Computed values

crystal	functional	ΔE<sub>v</sub> (MoSe<sub>2</sub> relative to NaInSe<sub>2</sub>) [eV]	ΔE<sub>c</sub> (MoSe<sub>2</sub> relative to NaInSe<sub>2</sub>) [eV]
MoSe<sub>2</sub>(0001)/NaInSe<sub>2</sub>(11-20) interface	r2SCAN+rVV10 with HSE06 band edges	0.396	0.0155